DFT results

Q: What does CCSD(T)//ωB97X-D3(BJ) give for the gas-phase electron-impact dissociative ionization FeI(CO) + e⁻ → CO⁺ + FeI + 2e⁻ (remark: not checked against measurements; a ground state's spin is unsure)?
A: The thermodynamic threshold (T = 0 K) is 15.70 eV.

Q: What does PBE0-D3(BJ)//ωB97X-D3(BJ) give for the gas-phase DEA reaction ZrH2Cl2 + e⁻ → ZrHCl2 + H⁻ (remark: not checked against measurements)?
A: The thermodynamic threshold (T = 0 K) is 2.29 eV.

Q: What does PBE0-D3(BJ)//ωB97X-D3(BJ) give for the gas-phase dissociative ionization e⁻ + TeMe(SH) → TeMe⁺ + SH + 2 e⁻ (remark: not checked against measurements)?
A: The thermodynamic threshold (T = 0 K) is 10.57 eV.

Task: estimate the ωB97M-V//ωB97X-D3(BJ) result for the gas-phase dissociative electron attachment e⁻ + Se(SiMe3)F → Se(SiMe3) + F⁻ (remark: not checked against measurements).
Answer: thermodynamic threshold (T = 0 K) -0.01 eV

Q: What does ωB97M-V//ωB97X-D3(BJ) give for the gas-phase dissociative electron attachment e⁻ + Te(OH)(OiPr) → Te(OH) + OiPr⁻ (remark: not checked against measurements)?
A: The thermodynamic threshold (T = 0 K) is 0.67 eV.

Q: What does PBE0-D3(BJ)//ωB97X-D3(BJ) give for dissociative electron capture by In(NH2) in the gas phase to form In⁻ and NH2 (remark: not checked against measurements; an atom's spin-orbit lowering may be too small)?
A: The thermodynamic threshold (T = 0 K) is 2.57 eV.

Task: estimate the B2GP-PLYP-D3(BJ)//ωB97X-D3(BJ) result for the gas-phase dissociative electron attachment e⁻ + Ti(NEtMe)4 → Ti(NEtMe)3⁻ + NEtMe (remark: not checked against measurements).
Answer: thermodynamic threshold (T = 0 K) 3.59 eV

Q: What does CCSD(T)//ωB97X-D3(BJ) give for the gas-phase dissociative electron attachment e⁻ + BH2Ph → BHPh + H⁻ (remark: not checked against measurements)?
A: The thermodynamic threshold (T = 0 K) is 3.78 eV.